Computed values

monoclinic CrPtO2 in C2/m, no. 12, uniaxially strained by +3% along [001]; r²SCAN+rVV10; density of states within about 0.4 eV of the Fermi level 0.162 states/eV per atom; largest spin moment on one atom 2.803 μB
beta-titanium; r2SCAN (remark: doubtful: the cell is unstable against strain in DFT); elastic constant C11 88.55 GPa; elastic constant C12 124.5 GPa; elastic constant C44 44.46 GPa